Computed values

Crystal & Case & Method & Remark & Shortest Zn-Mo distance from the solute [Å] & Shortest Zn-C distance from the solute [Å] & Bader charge of the Zn solute [e] & Voronoi polyhedral volume of the Zn solute atom [Å^3] \\
\hline
interfacial Zn in the Mo(110)/two-layer graphene coincidence supercell & ground-state site, one solute per 1.12 nm², 16:22 surface-cell ratio, relative rotation 6.2°, graphene under -0.1% and -2.6% strain & r²SCAN+rVV10 & an idealized interface, with no sites tried inside the graphene & 2.66 & 3.16 & -0.15 & 17.0 \\